With DFT-HSE06, we obtain for TaNi₆Cd (P4/mmm) (remark: doubtful: it includes the strain energy of another functional's geometry) an energy of formation of -0.11 eV per atom.
Calculations on Ti₂TaRh (P4/mmm) with MS1 yield a volume of 15.9 Å³ per atom.
Calculations on Sr₃Ti₂SnO₉ (P3̄m1) with r2SCAN+rVV10 yield an energy of formation of -3.20 eV per atom.
With DFT-PBEsol, we obtain for LaSc₃GaN₅ (R3m) an energy of formation of -1.42 eV per atom.
With EAM (force field), we obtain for Ta₃Mo₅ (Cmmm) a volume of 16.4 Å³ per atom.
Calculations on WMoS4 (R3m) with rVV10 yield a lowest optical phonon at the zone centre (negative if imaginary) of 27.46 cm⁻¹.
Calculations on AlInSi₂S₆ (Cm) (+2.4% [100] uniaxial strain, lateral dimensions fixed) with MVS yield a theoretical smallest direct gap of 2.192 eV.
Calculations on RbK4CuO2Te (P4/mmm) (on the lattice of RbK4CuO2Se) with DFT-r2SCAN yield a mean distance to the nearest neighbour of 2.475 Å and a mean distance from the Te site to its 12 nearest neighbours of 3.631 Å.
Calculations on ordered Ga₀.₅Al₀.₅As (Pmm2) with DFT-r2SCAN (remark: without LO-TO splitting) yield a top optical phonon of 377 cm⁻¹.
Calculations on SrCu₂SiSe₂Te₂ (C2) with DFT-r2SCAN yield a hole mass (harmonic mean over directions) of 1.422 m_e.
With vdW-DF3-opt1, we obtain for Nb2Cu (P4/nmm) a density of states within about 0.4 eV of the Fermi level of 0.774 states/eV per atom.
Calculations on SnGe₄Se₄Te (R3m) with TASK yield a hole mass (harmonic mean over directions) of 0.504 m_e.